Calculated properties

ethanol/Cu(110) adsorption system with a clean substrate surface, adsorbed without dissociation, 0.93/nm² | rev-vdW-DF2 | shortest adsorbate–surface O–Cu distance: 2.11 Å